Simulation summary

the Si(SiH₃)(OH)₂-SiH₃ + HO₂⁻ reaction in water (Si–Si bond oxidation, silicon cluster model) (multistep oxidation pathway, [etchant] = 1 M, without additional explicit water) was studied in ωB97M-V/C-PCM//B3LYP-D4 (remark: this method missed its lab check; the change with temperature is unreliable; with so few waters the barrier may be far off), where its log10 of the pseudo-first-order Eyring rate constant per bond in s⁻¹ at 80 °C and 1 mol/L etchant equals 9.2. the Zn-Te hydrolysis step in acidic wet etching of ZnTe (modeled by the Zn(OH)(H₂O)₂-TeH cluster) with aqueous H₃O⁺ (3 additional explicit water molecules, 1 M etchant, hydrolysis) was studied in r2SCAN-D4/SMD//B3LYP-D4 (remark: this method missed its lab check; the change with temperature is unreliable; the metal has fewer neighbors than in many solids, so may react far more easily than its film; the metal may hold too few waters; ωB97M-V's barriers on metals are below measured ones), where its log10 of the pseudo-first-order Eyring rate constant per bond in s⁻¹ at 80 °C and 1 mol/L etchant equals 6.5 and its log10 of the pseudo-first-order Eyring rate constant per bond in s⁻¹ at 160 °C and 1 mol/L etchant equals 7.8. Within ωB97M-V/C-PCM//B3LYP-D4, the aqueous reaction in which HCl breaks the Sn-O bond of the Sn(CH₃)₂(OH)-OSn(OH)₂CH₃ cluster (a model for a tin-oxo metal oxide resist) (1 M pre-complexed etchant, +3 explicit H2O, new metal-ligand bond forms first) (remark: this method missed its lab check; the change with temperature is unreliable; the vibrations don't confirm a saddle; a lower path may exist; the metal has fewer neighbors than in many solids, so may react far more easily than its film; the metal may hold too few waters; ωB97M-V's barriers on metals are below measured ones; forms with a further bridge, which can be much lower, were left out) is found to have a log10 of the reaction rate per bond in 1/s from the Eyring equation at 80 °C with the preassociated etchant complex at 1 M of 8.3. Within LC-ωPBE-D3(BJ)/SMD//B3LYP-D4, the splitting of the silicon–hydrogen bond of SiH(SiH₃)(OH)–H (a cluster mimicking silicon) by the F⁻ anion in water (3 additional explicit water molecules, 1 M etchant, associative mechanism) (remark: this method missed its lab check; the change with temperature is unreliable) is found to have a log10 of the pseudo-first-order Eyring rate constant per bond in s⁻¹ at 80 °C and 1 mol/L etchant of -2.4. the aqueous reaction of H₃PO₄ plus H₃O⁺ with B(OH)F-OSi(OH)₃ (a cluster representing borosilicate glass) that breaks the B-O bond (associative reaction path, 1 M etchant as a preformed complex, 3 added explicit waters) was studied in LC-ωPBE-D3(BJ)/SMD//B3LYP-D4 (remark: this method missed its lab check; the change with temperature is unreliable), where its log10 of the reaction rate per bond in 1/s from the Eyring equation at 80 °C with the preassociated etchant complex at 1 M equals 3.1 and its log10 of the reaction rate per bond in 1/s from the Eyring equation at 160 °C with the preassociated etchant complex at 1 M equals 3.0. Within ωB97M-V/C-PCM//B3LYP-D4, aq. H₂O₂ oxidation of Ga(OH)₂(H₂O)-PH₂ (Ga-P bond, GaP cluster model) (extra explicit H2O: 2, etchant: 1 mol/L, reaction type: multistep oxidation) (remark: this method missed its lab check; the change with temperature is unreliable; probably too high, as this functional overestimates saddles with a long O-O bond; the metal has fewer neighbors than in many solids, so may react far more easily than its film; the metal may hold too few waters; ωB97M-V's barriers on metals are below measured ones) is found to have a log10 of the pseudo-first-order Eyring rate constant per bond in s⁻¹ at 80 °C and 1 mol/L etchant of 0.0. the aqueous cleavage of the Si-O bond of Si(C(CH3)3)(CH3)2-OSiH3 (a cluster model of a silylated oxide or low-k film) by acid hydrolysis with H3O⁺ (3 further explicit waters, etchant at 1 mol/L, direct path with no adduct) was studied in ωB97M-V/C-PCM//B3LYP-D4 (remark: this method missed its lab check; the change with temperature is unreliable; probably too high, as the hydronium must stay beside the bond), where its log10 of the pseudo-first-order Eyring rate constant per bond in s⁻¹ at 80 °C and 1 mol/L etchant equals -5.3 and its log10 of the pseudo-first-order Eyring rate constant per bond in s⁻¹ at 160 °C and 1 mol/L etchant equals -3.6. Si-Si bond breaking in SiF₂-Si by F⁻/NH₄⁺ in water, edge site, ten-atom Si cage with H termination, (100)-face cluster model (associative reaction path, 1 M etchant as a preformed complex, 3 added explicit waters) was studied in LC-ωPBE-D3(BJ)/SMD//B3LYP-D4 (remark: this method missed its lab check; the change with temperature is unreliable), where its log10 of the reaction rate per bond in 1/s from the Eyring equation at 80 °C with the preassociated etchant complex at 1 M equals 1.6.